Relaxed structures from a DFT study of the reaction Mg-O-H* + SiMe3(NMe2) → Mg-O-SiMe3* + HNMe2 (next cycle's ligand exchange; following O-H* + MgCp2 → O-Mg(C5H5)* + CpH and then O-Mg(C5H5)* + H2O → O-Mg(OH)* + CpH; the grafted Mg is bonded to two O and one OH of the surface) on α-cristobalite SiO2(101) with 4.9 single silanols per nm²

They can include metastable forms, forms that only their symmetry keeps from distorting, and reference structures, such as a clean host or a free molecule. Many lattices were held, and may come from another functional. Learned potentials proposed many of the starting structures, and made any amorphous part.

A slab (5 C, 31 H, 1 Mg, 1 N, 65 O and 33 Si atoms), relaxed in r2SCAN+rVV10 with the first 40 atoms held:
136
Lattice="12.8567 0 0 -2.0524 12.6918 0 0 0 27.5" pbc="T T F"
H 7.08 2.814 6
H 3.353 5.987 6
H -0.375 9.16 6
H 8.755 12.333 6
H 1.73 0.184 6.474
H 10.859 3.357 6.474
H 7.132 6.53 6.474
H 3.405 9.703 6.474
O 5.86 1.102 7.332
O 2.133 4.275 7.332
O 11.262 7.448 7.332
O 7.535 10.621 7.332
Si 6.589 2.542 7.355
Si 2.862 5.715 7.355
Si -0.866 8.888 7.355
Si 8.264 12.061 7.355
Si 2.254 0.295 7.843
O 9.267 0.518 7.773
Si 11.383 3.467 7.843
O 5.539 3.691 7.773
Si 7.656 6.64 7.843
O 1.812 6.864 7.773
Si 3.929 9.813 7.843
O 10.941 10.037 7.773
O 0 2.816 7.898
O 9.129 5.989 7.898
O 5.402 9.162 7.898
O 1.675 12.335 7.898
Si 5.232 0.017 8.345
O 2.383 1.84 8.29
Si 1.505 3.19 8.345
O 11.512 5.013 8.29
Si 10.634 6.363 8.345
O 7.785 8.186 8.29
Si 6.907 9.536 8.345
O 4.058 11.358 8.29
O 7.806 2.577 8.414
O 4.078 5.75 8.414
O 0.351 8.923 8.414
O 9.481 12.096 8.414
Si 9.109 1.721 8.849
O 10.407 2.68 8.866
Si 5.38 4.896 8.851
O 6.682 5.852 8.864
Si 1.649 8.065 8.856
O 2.955 9.018 8.864
Si 10.775 11.235 8.853
O -0.776 12.19 8.865
O 1.514 3.804 9.837
O 10.651 7.013 9.82
O 6.918 10.193 9.818
O 5.293 0.601 9.859
O 10.521 10.652 10.335
O 8.931 1.147 10.351
O 5.204 4.338 10.354
O 1.449 7.486 10.351
O -0.014 2.172 11.245
O 9.13 5.377 11.206
Si 9.947 6.78 11.244
O 5.389 8.563 11.203
Si 6.209 9.958 11.238
O 1.618 11.712 11.222
Si 4.508 0.395 11.254
Si 0.826 3.563 11.275
O 3.611 1.702 11.533
O -0.173 4.8 11.587
O 8.931 7.992 11.565
O 5.199 11.187 11.556
Si 9.346 1.401 11.894
Si 5.612 4.593 11.9
Si 1.878 7.746 11.895
Si 11.008 10.851 11.869
O -0.398 10.202 12.067
O 10.792 0.782 12.242
O 9.454 2.971 12.247
O 7.081 3.991 12.222
O 3.349 7.134 12.177
O 1.988 9.307 12.248
O -1.743 12.423 12.23
O 5.74 6.167 12.256
Si 12.367 1.121 12.394
O 1.954 3.538 12.429
Si 8.641 4.359 12.372
O 11.09 6.765 12.389
Si 4.891 7.536 12.364
O 7.349 9.957 12.386
Si 1.121 10.679 12.421
O 5.583 0.313 12.53
Si -0.424 5.922 12.727
Si 8.68 9.097 12.725
Si 4.983 12.258 12.741
O 8.203 0.679 12.799
Si 3.328 2.733 12.786
O 4.53 3.843 12.823
O 0.825 6.94 12.832
O 9.938 10.1 12.834
O 8.942 5.056 13.822
O 5.146 8.265 13.809
O 1.311 11.349 13.829
O -0.182 1.781 13.856
H 0.751 1.755 14.122
O 3.205 1.922 14.138
H 9.877 5.046 14.088
O -0.783 5.187 14.144
H 6.071 8.264 14.103
O 8.317 8.336 14.125
H 8.67 7.443 14.234
H 4.829 10.534 14.162
O 4.929 11.499 14.188
H -0.385 4.321 14.295
Mg 4.082 0.268 14.42
H 7.163 2.42 14.715
H 5.695 3.382 14.923
C 6.65 3.125 15.381
H 7.274 4.024 15.451
H 4.048 12.396 15.669
O 5.362 0.296 15.889
H 4.052 4.711 16.153
H 5.764 1.202 16.281
H 3.431 3.072 16.301
H 8.17 1.308 16.592
N 6.43 2.492 16.692
C 3.858 3.905 16.867
C 7.708 2.045 17.26
H 8.416 2.875 17.383
H 6.62 5.568 17.548
H 3.097 4.267 17.566
Si 5.39 3.425 17.801
H 7.548 1.571 18.231
C 6.316 4.936 18.388
H 4.565 1.351 18.881
H 7.215 4.673 18.953
H 5.686 5.546 19.042
C 4.989 2.298 19.23
H 5.861 2.071 19.848
H 4.248 2.772 19.881

A slab (5 C, 31 H, 1 Mg, 1 N, 65 O and 33 Si atoms), relaxed in r2SCAN+rVV10 with the first 40 atoms held:
136
Lattice="12.8567 0 0 -2.0524 12.6918 0 0 0 27.5" pbc="T T F"
H 7.08 2.814 6
H 3.353 5.987 6
H -0.375 9.16 6
H 8.755 12.333 6
H 1.73 0.184 6.474
H 10.859 3.357 6.474
H 7.132 6.53 6.474
H 3.405 9.703 6.474
O 5.86 1.102 7.332
O 2.133 4.275 7.332
O 11.262 7.448 7.332
O 7.535 10.621 7.332
Si 6.589 2.542 7.355
Si 2.862 5.715 7.355
Si -0.866 8.888 7.355
Si 8.264 12.061 7.355
Si 2.254 0.295 7.843
O 9.267 0.518 7.773
Si 11.383 3.467 7.843
O 5.539 3.691 7.773
Si 7.656 6.64 7.843
O 1.812 6.864 7.773
Si 3.929 9.813 7.843
O 10.941 10.037 7.773
O 0 2.816 7.898
O 9.129 5.989 7.898
O 5.402 9.162 7.898
O 1.675 12.335 7.898
Si 5.232 0.017 8.345
O 2.383 1.84 8.29
Si 1.505 3.19 8.345
O 11.512 5.013 8.29
Si 10.634 6.363 8.345
O 7.785 8.186 8.29
Si 6.907 9.536 8.345
O 4.058 11.358 8.29
O 7.806 2.577 8.414
O 4.078 5.75 8.414
O 0.351 8.923 8.414
O 9.481 12.096 8.414
Si 9.108 1.721 8.848
O 10.407 2.679 8.867
Si 5.378 4.895 8.853
O 6.683 5.848 8.865
Si 1.649 8.066 8.859
O 2.956 9.017 8.863
Si 10.774 11.235 8.852
O -0.777 12.189 8.866
O 1.519 3.806 9.836
O 10.657 7.018 9.818
O 6.941 10.185 9.817
O 5.279 0.611 9.853
O 10.506 10.655 10.333
O 8.93 1.145 10.351
O 5.191 4.339 10.357
O 1.453 7.501 10.359
O 9.165 5.363 11.202
Si 9.965 6.775 11.245
O 5.426 8.537 11.201
Si 6.235 9.939 11.235
O 1.655 11.69 11.225
Si 4.531 0.382 11.269
O 0.021 2.16 11.253
Si 0.849 3.56 11.281
O 5.224 11.168 11.534
O 3.608 1.666 11.577
O -0.16 4.787 11.6
O 8.937 7.974 11.578
Si 9.363 1.386 11.89
Si 5.619 4.572 11.9
Si 1.89 7.749 11.905
Si 11.018 10.84 11.86
O -0.388 10.183 12.014
O 10.814 0.77 12.226
O 7.102 3.977 12.18
O 3.366 7.139 12.169
O -1.725 12.409 12.239
O 9.469 2.954 12.259
O 5.743 6.143 12.274
O 1.993 9.304 12.289
Si 12.388 1.109 12.394
O 1.983 3.545 12.428
Si 8.657 4.346 12.357
O 11.109 6.765 12.387
Si 4.91 7.522 12.366
O 7.371 9.952 12.386
Si 1.116 10.676 12.415
O 5.642 0.314 12.494
Si -0.41 5.917 12.733
Si 8.696 9.088 12.732
Si 5.007 12.236 12.72
O 8.24 0.653 12.814
Si 3.339 2.716 12.812
O 4.57 3.797 12.843
O 0.843 6.927 12.836
O 9.96 10.083 12.835
O 8.93 5.026 13.821
O 5.172 8.263 13.805
O 1.229 11.364 13.822
O -0.188 1.767 13.863
H 0.747 1.795 14.121
H 9.863 5.037 14.09
H 6.09 8.226 14.116
O 8.328 8.344 14.139
H 4.938 10.496 14.129
O 3.17 1.947 14.185
O -0.787 5.194 14.151
O 4.973 11.466 14.164
H -0.359 4.351 14.337
H 8.692 7.46 14.274
H 7.276 3.035 14.484
Mg 3.848 0.242 14.628
H 5.642 2.575 15.01
H 7.163 0.81 15.349
C 6.66 2.775 15.343
H 9.206 1.894 15.395
H 3.711 11.986 15.687
O 5.224 0.051 15.953
N 7.217 1.576 16.019
H 6.658 3.606 16.05
C 8.652 1.772 16.33
H 4.006 2.309 16.728
H 9.03 0.904 16.87
H 8.772 2.662 16.943
Si 6.018 1.021 17.479
H 5.211 11.561 17.531
C 4.29 1.762 17.634
H 3.552 0.963 17.762
H 3.619 11.363 18.238
C 4.472 12.044 18.183
H 4.201 2.451 18.476
H 6.868 3.247 18.479
C 6.902 2.181 18.735
H 7.941 1.922 18.96
H 4.921 12.128 19.175
H 6.348 2.079 19.676

A slab (5 C, 31 H, 1 Mg, 1 N, 65 O and 33 Si atoms), relaxed in r2SCAN+rVV10 with the first 40 atoms held:
136
Lattice="12.8567 0 0 -2.0524 12.6918 0 0 0 27.5" pbc="T T F"
H 7.08 2.814 6
H 3.353 5.987 6
H -0.375 9.16 6
H 8.755 12.333 6
H 1.73 0.184 6.474
H 10.859 3.357 6.474
H 7.132 6.53 6.474
H 3.405 9.703 6.474
O 5.86 1.102 7.332
O 2.133 4.275 7.332
O 11.262 7.448 7.332
O 7.535 10.621 7.332
Si 6.589 2.542 7.355
Si 2.862 5.715 7.355
Si -0.866 8.888 7.355
Si 8.264 12.061 7.355
Si 2.254 0.295 7.843
O 9.267 0.518 7.773
Si 11.383 3.467 7.843
O 5.539 3.691 7.773
Si 7.656 6.64 7.843
O 1.812 6.864 7.773
Si 3.929 9.813 7.843
O 10.941 10.037 7.773
O 0 2.816 7.898
O 9.129 5.989 7.898
O 5.402 9.162 7.898
O 1.675 12.335 7.898
Si 5.232 0.017 8.345
O 2.383 1.84 8.29
Si 1.505 3.19 8.345
O 11.512 5.013 8.29
Si 10.634 6.363 8.345
O 7.785 8.186 8.29
Si 6.907 9.536 8.345
O 4.058 11.358 8.29
O 7.806 2.577 8.414
O 4.078 5.75 8.414
O 0.351 8.923 8.414
O 9.481 12.096 8.414
Si 9.109 1.722 8.847
O 10.406 2.681 8.866
Si 5.379 4.894 8.855
O 6.681 5.85 8.863
Si 1.649 8.065 8.856
O 2.955 9.018 8.863
Si 10.778 11.236 8.854
O -0.777 12.193 8.864
O 5.284 0.62 9.846
O 1.509 3.822 9.827
O 10.646 7.017 9.819
O 6.91 10.185 9.821
O 10.549 10.653 10.341
O 8.944 1.146 10.352
O 5.203 4.324 10.356
O 1.446 7.491 10.351
Si 4.502 0.431 11.244
O 9.116 5.407 11.217
Si 9.941 6.806 11.246
O 1.629 11.737 11.233
O -0.009 2.21 11.262
Si 0.828 3.603 11.27
O 5.399 8.571 11.252
Si 6.21 9.969 11.251
O 3.586 1.729 11.502
O 5.201 11.209 11.543
O -0.174 4.84 11.573
O 8.935 8.027 11.565
Si 9.369 1.417 11.888
Si 5.609 4.572 11.905
Si 1.884 7.759 11.892
Si 11.034 10.874 11.874
O -0.373 10.236 12.109
O 9.468 2.99 12.231
O 7.087 3.978 12.223
O 5.732 6.147 12.244
O 3.347 7.127 12.167
O 2.009 9.321 12.235
O -1.724 12.451 12.214
O 10.812 0.807 12.263
Si 12.391 1.146 12.405
O 1.968 3.602 12.41
Si 8.64 4.37 12.369
O 11.08 6.789 12.393
Si 4.889 7.518 12.387
O 7.362 9.998 12.386
Si 1.158 10.701 12.435
O 5.611 0.385 12.479
Si -0.427 5.953 12.722
Si 8.689 9.134 12.726
Si 4.979 12.3 12.706
O 8.232 0.696 12.809
Si 3.307 2.737 12.774
O 4.554 3.8 12.845
O 0.817 6.974 12.834
O 9.953 10.132 12.836
O 8.939 5.037 13.835
O 1.404 11.354 13.845
O -0.145 1.782 13.875
O 5.112 8.192 13.854
H 0.802 1.784 14.105
O 3.099 1.902 14.098
H 9.881 5.075 14.072
O -0.789 5.21 14.134
H 6.034 8.275 14.139
O 8.332 8.387 14.133
O 4.949 11.621 14.186
H -0.347 4.37 14.308
H 8.687 7.499 14.261
H 4.485 10.782 14.297
H 6.856 2.633 14.514
Mg 4 0.295 14.57
H 7.84 0.578 15.203
H 8.443 2.951 15.256
C 7.432 2.587 15.44
N 7.46 1.192 15.925
H 6.39 0.845 16.07
O 5.036 0.49 16.174
H 6.946 3.209 16.193
H 2.004 1.075 16.553
H 0.211 12.033 16.837
H 9.262 1.334 17.024
C 8.229 1.012 17.168
C 2.42 0.343 17.256
H 6.153 12.651 17.448
H 4.102 3.151 17.452
Si 4.231 0.682 17.588
H 7.768 1.607 17.957
H 1.824 0.404 18.172
C 4.436 2.435 18.21
H 5.481 2.665 18.448
H 2.755 11.148 18.514
C 2.833 12.18 18.868
H 3.855 2.614 19.12
H 3.887 12.373 19.095
H 2.28 12.254 19.809

A slab (5 C, 31 H, 1 Mg, 1 N, 65 O and 33 Si atoms), relaxed in r2SCAN+rVV10 with the first 40 atoms held:
136
Lattice="12.8567 0 0 -2.0524 12.6918 0 0 0 27.5" pbc="T T F"
H 7.08 2.814 6
H 3.353 5.987 6
H -0.375 9.16 6
H 8.755 12.333 6
H 1.73 0.184 6.474
H 10.859 3.357 6.474
H 7.132 6.53 6.474
H 3.405 9.703 6.474
O 5.86 1.102 7.332
O 2.133 4.275 7.332
O 11.262 7.448 7.332
O 7.535 10.621 7.332
Si 6.589 2.542 7.355
Si 2.862 5.715 7.355
Si -0.866 8.888 7.355
Si 8.264 12.061 7.355
Si 2.254 0.295 7.843
O 9.267 0.518 7.773
Si 11.383 3.467 7.843
O 5.539 3.691 7.773
Si 7.656 6.64 7.843
O 1.812 6.864 7.773
Si 3.929 9.813 7.843
O 10.941 10.037 7.773
O 0 2.816 7.898
O 9.129 5.989 7.898
O 5.402 9.162 7.898
O 1.675 12.335 7.898
Si 5.232 0.017 8.345
O 2.383 1.84 8.29
Si 1.505 3.19 8.345
O 11.512 5.013 8.29
Si 10.634 6.363 8.345
O 7.785 8.186 8.29
Si 6.907 9.536 8.345
O 4.058 11.358 8.29
O 7.806 2.577 8.414
O 4.078 5.75 8.414
O 0.351 8.923 8.414
O 9.481 12.096 8.414
Si 9.109 1.722 8.847
O 10.406 2.681 8.866
Si 5.379 4.894 8.854
O 6.681 5.85 8.863
Si 1.649 8.066 8.856
O 2.956 9.018 8.863
Si 10.778 11.235 8.853
O -0.777 12.193 8.864
O 5.286 0.617 9.848
O 1.507 3.817 9.83
O 10.646 7.016 9.819
O 6.914 10.189 9.819
O 10.549 10.647 10.338
O 8.941 1.146 10.351
O 5.203 4.33 10.357
O 1.446 7.495 10.352
Si 4.499 0.432 11.245
O 9.115 5.406 11.219
Si 9.938 6.805 11.244
O 5.396 8.571 11.235
Si 6.208 9.968 11.244
O 1.622 11.741 11.235
O -0.02 2.213 11.266
Si 0.827 3.601 11.275
O 3.592 1.735 11.5
O 5.196 11.206 11.534
O -0.171 4.843 11.577
O 8.93 8.026 11.558
Si 9.362 1.416 11.888
Si 5.605 4.58 11.906
Si 1.881 7.766 11.894
Si 11.029 10.872 11.872
O -0.378 10.238 12.113
O 9.46 2.988 12.233
O 7.082 3.984 12.226
O 5.731 6.156 12.247
O 3.345 7.136 12.17
O 2.005 9.328 12.237
O -1.733 12.45 12.203
O 10.804 0.805 12.264
Si 12.383 1.144 12.405
O 1.963 3.591 12.418
Si 8.636 4.371 12.371
O 11.078 6.792 12.392
Si 4.887 7.527 12.38
O 7.355 9.994 12.384
Si 1.152 10.707 12.441
O 5.605 0.379 12.486
Si -0.428 5.959 12.722
Si 8.684 9.131 12.721
Si 4.974 12.291 12.701
O 8.223 0.691 12.804
Si 3.311 2.737 12.777
O 4.546 3.813 12.842
O 0.815 6.98 12.834
O 9.946 10.13 12.831
O 8.935 5.037 13.837
O 5.12 8.223 13.838
O 1.393 11.364 13.849
O -0.154 1.768 13.879
H 0.79 1.761 14.114
O 3.126 1.898 14.101
H 9.877 5.076 14.075
O -0.792 5.221 14.137
H 6.042 8.27 14.133
O 8.324 8.381 14.125
O 4.939 11.598 14.175
H -0.334 4.394 14.328
H 8.689 7.498 14.261
H 4.59 10.7 14.252
H 6.975 2.584 14.516
Mg 4.048 0.294 14.559
H 7.855 0.48 15.224
H 8.597 2.802 15.214
C 7.568 2.512 15.428
N 7.513 1.127 15.936
H 6.422 0.836 16.083
O 5.063 0.526 16.175
H 7.146 3.18 16.18
H 2.031 1.219 16.501
H 0.208 12.202 16.922
H 9.331 1.158 17.018
C 8.277 0.923 17.179
H 4.209 3.313 17.158
C 2.435 0.539 17.259
H 6.121 12.575 17.49
Si 4.251 0.873 17.557
H 7.873 1.575 17.953
C 4.493 2.674 18.001
H 1.848 0.683 18.172
H 5.536 2.898 18.254
H 2.709 11.43 18.717
H 3.886 2.967 18.864
C 2.817 12.492 18.958
H 3.874 12.677 19.176
H 2.259 12.683 19.881

A slab (5 C, 31 H, 1 Mg, 1 N, 65 O and 33 Si atoms), relaxed in r2SCAN+rVV10 with the first 40 atoms held:
136
Lattice="12.8567 0 0 -2.0524 12.6918 0 0 0 27.5" pbc="T T F"
H 7.08 2.814 6
H 3.353 5.987 6
H -0.375 9.16 6
H 8.755 12.333 6
H 1.73 0.184 6.474
H 10.859 3.357 6.474
H 7.132 6.53 6.474
H 3.405 9.703 6.474
O 5.86 1.102 7.332
O 2.133 4.275 7.332
O 11.262 7.448 7.332
O 7.535 10.621 7.332
Si 6.589 2.542 7.355
Si 2.862 5.715 7.355
Si -0.866 8.888 7.355
Si 8.264 12.061 7.355
Si 2.254 0.295 7.843
O 9.267 0.518 7.773
Si 11.383 3.467 7.843
O 5.539 3.691 7.773
Si 7.656 6.64 7.843
O 1.812 6.864 7.773
Si 3.929 9.813 7.843
O 10.941 10.037 7.773
O 0 2.816 7.898
O 9.129 5.989 7.898
O 5.402 9.162 7.898
O 1.675 12.335 7.898
Si 5.232 0.017 8.345
O 2.383 1.84 8.29
Si 1.505 3.19 8.345
O 11.512 5.013 8.29
Si 10.634 6.363 8.345
O 7.785 8.186 8.29
Si 6.907 9.536 8.345
O 4.058 11.358 8.29
O 7.806 2.577 8.414
O 4.078 5.75 8.414
O 0.351 8.923 8.414
O 9.481 12.096 8.414
Si 9.109 1.722 8.846
Si 5.382 4.897 8.849
O 10.406 2.68 8.865
O 6.681 5.853 8.862
Si 1.649 8.066 8.858
O 2.956 9.018 8.864
Si 10.777 11.236 8.854
O -0.776 12.191 8.864
O 1.512 3.803 9.837
O 10.641 7.004 9.824
O 6.92 10.19 9.817
O 5.282 0.602 9.86
O 8.928 1.144 10.344
O 5.214 4.333 10.349
O 10.536 10.654 10.34
O 1.448 7.497 10.356
O -0.032 2.174 11.237
O 9.119 5.376 11.229
O 5.39 8.55 11.2
Si 6.202 9.949 11.232
O 1.623 11.697 11.224
Si 4.5 0.388 11.256
Si 0.813 3.563 11.27
Si 9.938 6.778 11.251
O 3.588 1.68 11.55
O 5.18 11.172 11.534
O -0.184 4.804 11.574
O 8.925 7.995 11.569
Si 9.34 1.392 11.887
Si 5.605 4.585 11.899
Si 1.873 7.747 11.904
Si 11.01 10.86 11.878
O -0.398 10.218 12.104
O 10.785 0.774 12.238
O 7.07 3.978 12.24
O 3.346 7.135 12.179
O -1.746 12.434 12.236
O 9.442 2.96 12.252
O 5.736 6.159 12.256
O 1.979 9.304 12.277
Si 12.356 1.127 12.392
O 1.933 3.53 12.43
Si 8.63 4.348 12.387
O 11.083 6.767 12.393
Si 4.889 7.528 12.366
O 7.339 9.961 12.383
Si 1.128 10.687 12.443
O 5.584 0.31 12.525
Si -0.433 5.917 12.724
Si 8.671 9.104 12.726
Si 4.976 12.242 12.722
O 8.203 0.652 12.78
Si 3.31 2.731 12.79
O 4.509 3.837 12.798
O 0.818 6.932 12.831
O 9.928 10.109 12.832
O 8.924 5.026 13.849
O 5.148 8.265 13.807
O 1.342 11.381 13.839
O -0.211 1.797 13.853
H 0.717 1.774 14.135
H 9.862 5.033 14.104
O -0.796 5.171 14.133
H 6.07 8.247 14.109
O 8.304 8.354 14.13
H 4.847 10.498 14.128
O 3.197 1.948 14.158
O 4.936 11.464 14.163
H -0.396 4.306 14.282
H 8.673 7.472 14.265
Mg 4.097 0.311 14.436
H 7.562 2.641 14.813
H 6.298 4.657 14.979
H 8.284 1.123 15.368
H 4.843 3.725 15.365
H 4.088 12.354 15.549
C 8.033 2.147 15.665
O 5.481 0.328 15.822
C 5.589 4.411 15.775
H 8.971 2.67 15.897
H 5.071 5.339 16.042
H 6.025 1.117 16.241
N 7.107 2.119 16.808
H 8.548 4.995 16.958
Si 6.449 3.715 17.26
H 7.944 0.344 17.576
C 7.844 4.841 17.781
C 7.701 1.358 17.915
H 7.452 5.825 18.058
H 8.628 1.816 18.285
H 4.537 2.639 18.418
H 8.403 4.458 18.641
H 6.992 1.278 18.741
C 5.256 3.427 18.663
H 4.686 4.341 18.854
H 5.754 3.154 19.598

A slab (5 C, 31 H, 1 Mg, 1 N, 65 O and 33 Si atoms), relaxed in r2SCAN+rVV10 with the first 40 atoms held:
136
Lattice="12.8567 0 0 -2.0524 12.6918 0 0 0 27.5" pbc="T T F"
H 7.08 2.814 6
H 3.353 5.987 6
H -0.375 9.16 6
H 8.755 12.333 6
H 1.73 0.184 6.474
H 10.859 3.357 6.474
H 7.132 6.53 6.474
H 3.405 9.703 6.474
O 5.86 1.102 7.332
O 2.133 4.275 7.332
O 11.262 7.448 7.332
O 7.535 10.621 7.332
Si 6.589 2.542 7.355
Si 2.862 5.715 7.355
Si -0.866 8.888 7.355
Si 8.264 12.061 7.355
Si 2.254 0.295 7.843
O 9.267 0.518 7.773
Si 11.383 3.467 7.843
O 5.539 3.691 7.773
Si 7.656 6.64 7.843
O 1.812 6.864 7.773
Si 3.929 9.813 7.843
O 10.941 10.037 7.773
O 0 2.816 7.898
O 9.129 5.989 7.898
O 5.402 9.162 7.898
O 1.675 12.335 7.898
Si 5.232 0.017 8.345
O 2.383 1.84 8.29
Si 1.505 3.19 8.345
O 11.512 5.013 8.29
Si 10.634 6.363 8.345
O 7.785 8.186 8.29
Si 6.907 9.536 8.345
O 4.058 11.358 8.29
O 7.806 2.577 8.414
O 4.078 5.75 8.414
O 0.351 8.923 8.414
O 9.481 12.096 8.414
Si 9.108 1.721 8.849
Si 5.38 4.897 8.85
O 10.407 2.678 8.866
O 6.682 5.851 8.863
Si 1.649 8.066 8.858
O 2.956 9.018 8.863
Si 10.775 11.236 8.854
O -0.776 12.19 8.864
O 1.515 3.796 9.841
O 10.65 7.013 9.819
O 6.933 10.192 9.814
O 5.288 0.6 9.861
O 8.92 1.149 10.35
O 10.523 10.656 10.338
O 5.198 4.342 10.352
O 1.449 7.492 10.354
O 9.149 5.366 11.213
Si 9.953 6.776 11.246
O 5.394 8.558 11.189
Si 6.214 9.952 11.227
O 1.62 11.705 11.221
Si 4.513 0.386 11.261
O -0.014 2.166 11.253
Si 0.831 3.555 11.281
O 5.201 11.183 11.521
O 3.62 1.69 11.561
O -0.166 4.795 11.591
O 8.929 7.983 11.569
Si 9.338 1.391 11.893
Si 5.612 4.596 11.895
Si 1.879 7.748 11.899
Si 11.007 10.85 11.874
O -0.399 10.203 12.072
O 10.785 0.767 12.227
O 7.084 3.992 12.199
O 3.354 7.14 12.172
O -1.747 12.422 12.245
O 9.447 2.958 12.262
O 5.745 6.17 12.256
O 1.984 9.307 12.262
Si 12.355 1.116 12.397
O 1.956 3.524 12.438
Si 8.642 4.351 12.374
O 11.099 6.769 12.387
Si 4.896 7.539 12.358
O 7.348 9.954 12.38
Si 1.119 10.682 12.427
O 5.592 0.29 12.533
Si -0.421 5.919 12.729
Si 8.676 9.092 12.724
Si 4.988 12.23 12.728
O 8.203 0.658 12.799
Si 3.338 2.733 12.806
O 4.533 3.85 12.822
O 0.83 6.934 12.834
O 9.935 10.093 12.833
O 8.93 5.045 13.829
O 5.158 8.283 13.795
O 1.305 11.365 13.83
O -0.231 1.78 13.865
H 9.864 5.047 14.096
O -0.791 5.186 14.143
H 6.078 8.253 14.102
O 8.305 8.339 14.126
H 4.894 10.456 14.098
H 0.693 1.759 14.155
O 3.232 1.943 14.171
H 8.661 7.45 14.249
O 4.958 11.424 14.151
H -0.395 4.32 14.3
Mg 4.083 0.275 14.439
H 6.67 2.592 14.372
C 6.428 3.131 15.294
H 5.353 3.318 15.294
H 6.969 4.085 15.268
H 8.384 1.331 15.446
H 4.051 12.228 15.561
O 5.446 0.201 15.837
H 5.998 1.048 16.159
H 8.885 2.783 16.329
C 8.218 1.911 16.361
N 6.805 2.305 16.453
H 8.496 1.288 17.215
H 4.332 4.271 17.278
H 3.904 2.562 17.374
H 7.25 5.175 17.787
C 4.474 3.359 17.862
Si 6.271 2.906 18.036
C 7.292 4.383 18.541
H 8.343 4.119 18.691
H 4.032 3.527 18.849
H 5.965 0.605 18.895
C 6.485 1.503 19.243
H 7.533 1.245 19.415
H 6.924 4.807 19.48
H 6.059 1.776 20.214

A slab (5 C, 31 H, 1 Mg, 1 N, 65 O and 33 Si atoms), relaxed in r2SCAN+rVV10 with the first 40 atoms held:
136
Lattice="12.8567 0 0 -2.0524 12.6918 0 0 0 27.5" pbc="T T F"
H 7.08 2.814 6
H 3.353 5.987 6
H -0.375 9.16 6
H 8.755 12.333 6
H 1.73 0.184 6.474
H 10.859 3.357 6.474
H 7.132 6.53 6.474
H 3.405 9.703 6.474
O 5.86 1.102 7.332
O 2.133 4.275 7.332
O 11.262 7.448 7.332
O 7.535 10.621 7.332
Si 6.589 2.542 7.355
Si 2.862 5.715 7.355
Si -0.866 8.888 7.355
Si 8.264 12.061 7.355
Si 2.254 0.295 7.843
O 9.267 0.518 7.773
Si 11.383 3.467 7.843
O 5.539 3.691 7.773
Si 7.656 6.64 7.843
O 1.812 6.864 7.773
Si 3.929 9.813 7.843
O 10.941 10.037 7.773
O 0 2.816 7.898
O 9.129 5.989 7.898
O 5.402 9.162 7.898
O 1.675 12.335 7.898
Si 5.232 0.017 8.345
O 2.383 1.84 8.29
Si 1.505 3.19 8.345
O 11.512 5.013 8.29
Si 10.634 6.363 8.345
O 7.785 8.186 8.29
Si 6.907 9.536 8.345
O 4.058 11.358 8.29
O 7.806 2.577 8.414
O 4.078 5.75 8.414
O 0.351 8.923 8.414
O 9.481 12.096 8.414
Si 9.108 1.722 8.845
Si 5.381 4.895 8.85
O 10.406 2.679 8.865
O 6.68 5.854 8.862
Si 1.65 8.065 8.856
O 2.955 9.019 8.864
Si 10.78 11.235 8.856
O -0.776 12.194 8.863
O 5.292 0.629 9.837
O 1.516 3.8 9.841
O 10.645 7.011 9.821
O 6.87 10.196 9.825
O 8.926 1.136 10.34
O 5.219 4.32 10.346
O 1.452 7.475 10.346
O 10.572 10.65 10.346
Si 4.471 0.45 11.208
O 9.112 5.395 11.221
Si 9.939 6.793 11.247
O 1.63 11.741 11.22
O -0.038 2.199 11.253
Si 0.826 3.576 11.282
O 5.391 8.563 11.253
Si 6.194 9.965 11.268
O 3.546 1.741 11.442
O -0.158 4.828 11.58
O 8.936 8.017 11.564
O 5.166 11.171 11.644
Si 9.352 1.402 11.876
Si 5.613 4.572 11.896
Si 1.885 7.749 11.887
Si 11.043 10.874 11.885
O -0.36 10.258 12.149
O 10.79 0.774 12.231
O 9.464 2.973 12.217
O 7.083 3.972 12.236
O 5.74 6.147 12.238
O 3.346 7.118 12.18
O 2.011 9.315 12.202
O -1.732 12.452 12.221
Si 12.359 1.135 12.394
Si 8.641 4.353 12.373
O 11.083 6.775 12.39
Si 4.889 7.51 12.391
O 7.364 9.988 12.386
Si 1.185 10.703 12.439
O 5.58 0.452 12.451
O 1.937 3.532 12.455
Si -0.423 5.942 12.724
Si 8.693 9.125 12.725
Si 4.933 12.335 12.732
O 8.215 0.678 12.785
Si 3.319 2.709 12.758
O 4.523 3.818 12.801
O 0.815 6.972 12.831
O 9.957 10.12 12.832
O 8.951 5.018 13.837
O 1.504 11.35 13.835
O -0.215 1.782 13.867
O 5.131 8.185 13.857
O 3.27 1.831 14.07
H 9.892 5.033 14.08
O -0.785 5.198 14.136
H 6.056 8.227 14.142
O 8.33 8.376 14.13
H 0.707 1.714 14.159
O 4.637 11.773 14.245
H -0.369 4.342 14.294
H 8.718 7.504 14.275
H 4.509 10.82 14.341
Mg 4.389 0.256 14.357
H 7.513 2.614 14.756
H 6.646 4.886 14.953
H 8.096 1.051 15.351
H 5.118 4.102 15.366
C 8 2.111 15.595
H 9.011 2.528 15.709
C 5.936 4.708 15.767
H 4.339 1.844 15.978
H 5.514 5.679 16.046
O 4.962 1.105 16.064
H 5.855 1.544 16.39
N 7.188 2.262 16.812
H 9.015 4.919 16.782
Si 6.784 3.945 17.234
H 7.779 0.399 17.59
C 8.337 4.895 17.641
C 7.741 1.449 17.901
H 8.096 5.932 17.893
H 8.76 1.756 18.173
H 8.878 4.467 18.49
H 4.83 3.151 18.557
C 5.646 3.865 18.711
H 7.105 1.519 18.785
H 5.195 4.847 18.884
H 6.169 3.583 19.629
